First-principles data

formula, symmetry, case, functional, remark, result
amorphous indium gallium zinc oxide with an atomic ratio of In:Ga:Zn = 3:1:1, -, "Ga atom (bonded to 5 O; 3.55 Å from the defect) at interstitial H (charge +1; as a hydroxyl; nearest metals In at 2.4 Å, In at 2.5 Å, In at 2.6 Å, Ga at 3.1 Å and In at 3.1 Å)", HSE06 on r2SCAN geometries, such values missed their lab check; a learned potential made the glass, ⁷¹Ga quadrupole coupling C_Q (eQV_zz/h) 15.3 MHz
"N adlayer on MnP-structured RhSi(011), Si-terminated, indexed in the b < a < c axis setting", -, 1.58 nm² cell, RPBE//rev-vdW-DF2, not checked against measurements; the surface itself rearranges; at best metastable in rev-vdW-DF2, "average formation energy per adsorbate at a coverage of 13.9 nm⁻², relative to gas-phase N₂ 1.18 eV"
gas-phase dissociation Pt(MeCp)⁺ → Pt + MeCp⁺, -, -, ωB97M-V//ωB97X-D3(BJ), not checked against measurements; a ground state's spin is unsure, E_diss at 0 K 3.65 eV
surface reaction NCCN_ads → CCN_ads + N_ads on single-crystal Ru(0001), -, -, harmonic transition-state theory on rev-vdW-DF2, this method missed its lab check on barriers, "log10(k1/s⁻¹), forward step, T = 200 °C 8.1; log10(k1/s⁻¹), forward step, T = 300 °C 8.9; log10(k1/s⁻¹), forward step, T = 400 °C 9.5; log10 kb (s⁻¹ per site, unit coverages) at 300 °C -3.2"
the gas-phase reaction Ge(acac)2 → Ge(acac) + acac, -, acac: acetylacetonato, a collision-limit estimate on PBE0-D3(BJ), not checked against measurements, log10 of the upper-bound first-order rate constant (s⁻¹) in the high-pressure limit at 200 °C -16.1; log10 of the upper-bound first-order rate constant (s⁻¹) in the high-pressure limit at 300 °C -9.7; log10 of the upper-bound first-order rate constant (s⁻¹) in the high-pressure limit at 400 °C -5.2
an extra Be atom in amorphous Ta2N, -, "relaxed from the largest voids, mean over sites", PBEsol on r2SCAN geometries, the same calculation in r2SCAN missed its lab check; a learned potential made the glass; the glass settled further at some sites; single hops understate the barrier to diffusion, "migration barrier of the lowest-energy single hop, relative to its starting site 1.07 eV; E_sol(TS) of the lowest-barrier hop, ref. bulk Be 0.75 eV"
pair of neutral Si and Se atoms in vacuum, -, "lowest electronic state found, relative to the separate atoms", scalar-relativistic r2SCAN, not checked against measurements, V(r = 0.2 Å) 9024.8 eV; V(r = 0.25 Å) 5634.8 eV; V(r = 0.3 Å) 3660.3 eV; V(r = 0.35 Å) 2479.4 eV; V(r = 0.4 Å) 1751.7 eV; V(r = 0.45 Å) 1285.3 eV
NH₃ at the β-Si₃N₄(0001) surface with F and NH densities of 6.0 and 6.0 per nm², -, "coverage 0.67 per nm², intact", CCSD(T)-corrected RPA+rSE//r2SCAN+rVV10, not checked against measurements, "E_slab+ads − E_slab − E_ads,free -0.39 eV"
reduced-density amorphous InGaZnO₄ (ρ = 4.75 g cm⁻³), -, "In atom (neighbours O at 2.08, 2.13 and 2.15 Å; H at 2.19 Å; nearest metal Zn at 3.00 Å; 1.81 Å from the defect) with the most spin in its sphere at an O vacancy holding one H (charge 0; as H on metal; the missing O was bonded to 1 In, 1 Ga and 1 Zn; nearest metals In at 1.8 Å, Zn at 2.0 Å, Ga at 2.3 Å, In at 3.7 Å and Zn at 4.1 Å)", HSE06 on r2SCAN geometries, not checked against measurements; a learned potential made the glass; this method's Ga and In couplings were 30 to 70% too small in two measured radicals; the isotropic part lacks core polarization; this form is never the stable one in HSE06, ¹¹⁵In hyperfine tensor average (Axx + Ayy + Azz)/3 4700 MHz; smallest-magnitude eigenvalue of the In-115 hyperfine matrix 4619 MHz; intermediate-magnitude principal value of the ¹¹⁵In hyperfine tensor 4632 MHz; principal ¹¹⁵In hyperfine coupling constant of greatest magnitude 4847 MHz
ZrCo₃B₂, "P6/mmm, #191", r2SCAN structure, PBEsol + Boltzmann transport with a constant mean free path, the same calculation in r2SCAN missed its lab check; the lattice has imaginary phonons at 295 K in one or more functionals; the mean Hall coefficient's sign depends on the scattering that is assumed; so anisotropic that a polycrystal's value can lie far from the mean, "nH(295 K) from the magnitude of the mean Hall coefficient 11.0 ×10²² cm⁻³; μ_Hall/ℓ (T = 295 K, MFP ℓ in nm) 0.581 cm2/V·s"
gas-phase reaction Hf(CH3)2Cp2 + Si(O)(OSiH3)2 → Hf(OSi(OSiH3)2(cyclo[CHCHCHCHCH]))(CH3)2Cp, -, "second reactant: a molecular model of a silanone, which is an Si=O; surface modeled: silica", transition-state theory with Eckart tunneling on PBE0-D3(BJ)//ωB97X-D3(BJ), "not checked against measurements; overstated, as the saddle lies below the reactants", common logarithm of the high-pressure limiting rate coefficient in cm³ molecule⁻¹ s⁻¹ at 100 °C -15.9; common logarithm of the high-pressure limiting rate coefficient in cm³ molecule⁻¹ s⁻¹ at 200 °C -16.0; common logarithm of the high-pressure limiting rate coefficient in cm³ molecule⁻¹ s⁻¹ at 300 °C -16.1; common logarithm of the high-pressure limiting rate coefficient in cm³ molecule⁻¹ s⁻¹ at 400 °C -16.1
bare (100) face of TiN, -, "reaction [C4H9S]* + WCl5 → Cl* + [C4H9S]WCl4 at a full inhibitor layer of butanethiol (bound by BuSH → C4H9S* + ½ H2; 5.6 per nm²), 1.78 nm² cell, gas at 10 Pa", transition-state theory on optB88-vdW//r2SCAN+rVV10, "not checked against measurements; from a constrained structure, not a true saddle; in the adsorbed product the ligand only bridges to the surface; other bonds change too; the reference layer relaxed to a lower form; the top may be a constrained point on the way into the layer; with estimated vibrations", "lg(k_rev/s⁻¹), T = 400 °C 1.2"
dissociation of adsorbed Ti(CH₂)(CH₃) to adsorbed Ti(CH₃) and CH₂ on Si-terminated TiSi(210) (lattice constants b < c < a), -, -, harmonic transition-state theory on rev-vdW-DF2, this method missed its lab check on barriers, "log10(k1/s⁻¹), forward step, T = 200 °C 4.5; log10(k1/s⁻¹), forward step, T = 300 °C 6.0; log10(k1/s⁻¹), forward step, T = 400 °C 7.1; log10 kb (s⁻¹ per site, unit coverages) at 300 °C 9.9"
a-In₂O₃, -, "O atom (bonded to 4 In; 3.05 Å from the defect) at interstitial H (charge -1; as H on metal; nearest metals In at 1.9 Å, In at 2.0 Å, In at 2.9 Å, In at 3.0 Å and In at 3.2 Å)", r2SCAN, "not checked against measurements; a learned potential made the glass; usually not the lowest form at this charge; without the cell's charged background, about 0.2 eV higher per unit of positive charge; with the core hole its sign may differ", initial-state contribution to the O 1s binding energy shift from the average over O atoms in the defect-free film 0.09 eV; initial-state oxygen 1s core-electron binding energy minus that of the same atom without the defect 0.30 eV
bare C54-TiSi2(001), -, "MoO2Cl2 adsorbed on a full inhibitor layer of butanethiol (bound by BuSH → C4H9S* + H*; 5.1 per nm²), less one molecule per cell,, 1.57 nm² cell", rev-vdW-DF2//r2SCAN+rVV10, not checked against measurements; the slab has a lower form, molecular adsorption energy (negative if bound) -1.71 eV
H₃O⁺-mediated Si–N bond hydrolysis in Si(OH)₃–NHSi(CH₃)₃ (SiCN cluster model) in aqueous solution, -, "3 further explicit waters, etchant at 1 mol/L, an alternative to the lowest path found, associative path", LC-ωPBE-D3(BJ)/SMD//B3LYP-D4, this method missed its lab check; the vibrations don't confirm a saddle; ωB97M-V's Si-N barriers are far below those from measured etch rates, "ΔG‡(25 °C, largest rise from reactants or any earlier minimum) 43.5 kJ mol⁻¹"
Cr(CO)₆ adsorbed on the clean α-Al₂O₃(0001) surface, -, "coverage 0.73 per nm², intact", r2SCAN+rVV10, not checked against measurements, "E_slab+ads − E_slab − E_ads,free -1.30 eV"
surface reaction AlHF_ads → AlF_ads + H_ads on single-crystal Rh(111), -, -, optB88-vdW//rev-vdW-DF2, the same calculation in rev-vdW-DF2 missed its lab check; a bond is so stretched that an adsorbate may be little more than its pieces, "ETS − EIS, with the adsorbed reactant as initial state 0.03 eV"
gas-phase dissociative electron attachment e⁻ + SiH3Et → SiH2Et⁻ + H, -, -, PBE0-D3(BJ)//ωB97X-D3(BJ), not checked against measurements, 0 K thermochemical threshold energy 2.63 eV
Al3Ir, P63/mmc, "randomly placed Ir vacancies, 6.2 per 100 lattice sites, or 25% of the Ir sites, atoms at rest, averaged over directions", PBEsol + Kubo-Greenwood, not checked against measurements; the perfect host distorts too; many defects may have changed form on relaxing, ρ_res 169 uOhm cm; concentration-normalised residual resistivity of the defects 27 μΩ cm per % of sites
Pca2_1 ZrO₂ (001) slab in vacuum (2 cation layers), -, "polar axis c, with 1 × (F⁻ added on the positive face and O replaced by F on the negative face) per 27 Å² cell, faces named by its polarization as cut", HSE06 on r2SCAN+rVV10 geometries, "not checked against measurements; the film left that phase as it relaxed, and what it became depends on the search; rough, as the bare film leaves this phase", ΔE_rxn per surface charge pair for bare slab + HF → modified slab + H₂O -1.558 eV
Pt(001)/P4mm-PbTiO₃(001)/Pt(001) junction in short circuit, -, "17 cation planes thick, ending in PbO, fcc Pt strained to fit the film, abrupt single-domain model, with Ca in place of all the outermost cations at its top interface, polarized toward the top interface", PBEsol with a finer k-mesh on r2SCAN+rVV10 geometries, "the same calculation in HSE06 missed its lab check; carriers spilled into the film in r2SCAN+rVV10, so barriers and fields reflect a pinned band edge, not the interface", Schottky barrier for electrons ΦBn (P away from the contact) 0.90 eV; n-type Schottky barrier with polarisation pointing towards the interface -0.26 eV; depth of the valence-band maximum below the electrode Fermi level (P away from the interface) 0.70 eV; hole barrier height for polarization directed toward the interface 1.86 eV
pair of neutral F and Sb atoms in vacuum, -, "lowest electronic state found, relative to the separate atoms", scalar-relativistic Hartree-Fock, not checked against measurements, V(r = 0.2 Å) 8440.5 eV; V(r = 0.25 Å) 5197.5 eV; V(r = 0.3 Å) 3422.0 eV; V(r = 0.35 Å) 2386.7 eV; V(r = 0.4 Å) 1721.4 eV; V(r = 0.45 Å) 1253.4 eV
amorphous indium gallium zinc oxide with an atomic ratio of In:Ga:Zn = 2:3:1, -, "O atom (bonded to 1 In, 2 Ga and 1 Zn at 1.87 to 2.09 Å), defect-free, quenched sample 2", r2SCAN with semicore states, such values missed their lab check; a learned potential made the glass, NQCC C_Q for ¹⁷O 2.05 MHz